Simulation summary

threefold-coordinated Si atom bonded to two Si and one O, close to the interface of HfO2/SiO2 on Si(001) (0.5 Å into the Si from interface 4, the lower (001) face of Si against SiO2, total charge 0, reaction: among the atoms of Si-H + HF, a step that breaks Si-H, O-H and Hf-F and forms Si-F, Hf-H and H-H) was studied in RPBE (remark: one path at one site in one model; the start differs between HSE06 and r2SCAN; not checked against measurements), where its initial-state energy relative to the isolated neutral passivated site and gas-phase HF equals -0.17 eV. a Si dangling bond (backed by two Ge and one Si) near the interface of HfO2/SiO2 on Si0.75Ge0.25(001) strained to Si (0.6 Å into the Si0.75Ge0.25 from interface 4, the lower (001) face of Si0.75Ge0.25 against SiO2, total charge 0, reaction: Si-H + HF → Si-F + H2) was studied in r2SCAN+rVV10 (remark: one path at one site in one model; not checked against measurements), where its initial-state energy relative to the isolated neutral passivated site and gas-phase HF equals -0.33 eV, its transition state (TS) energy with the non-interacting neutral passivated defect and HF gas molecule as the reference equals 1.31 eV and its reaction energy from isolated reactants to isolated products equals -0.90 eV. Within HSE06, a near-interface Si dangling bond with three O neighbours in SiO2 on the polar 4H-SiC surfaces (4.6 Å into the amorphous SiO2 from interface 1, the Si face, (0001), of 4H-SiC against SiO2, total charge 0, reaction: Si-H + HF → Si-F + H2) (remark: one path at one site in one model; not checked against measurements) is found to have an initial-state energy relative to the isolated neutral passivated site and gas-phase HF of -0.17 eV, a transition state (TS) energy with the non-interacting neutral passivated defect and HF gas molecule as the reference of 1.52 eV, a final-state energy minus the summed energies of the separate neutral passivated site and gas-phase HF molecule of -1.15 eV and a reaction energy from isolated reactants to isolated products of -1.24 eV. A Si dangling bond (backed by three Si, a centre of the Pb family) near the interface of model 2 of the SiO2/Si(001) interface (1.2 Å into the Si from interface 2, total charge 0, reaction: Si-H + HF → Si-F + H2) was studied in RPBE (remark: one path at one site in one model; not checked against measurements), where its initial-state energy relative to the isolated neutral passivated site and gas-phase HF equals 0.51 eV, its transition state (TS) energy with the non-interacting neutral passivated defect and HF gas molecule as the reference equals 1.96 eV and its reaction energy from isolated reactants to isolated products equals -0.51 eV.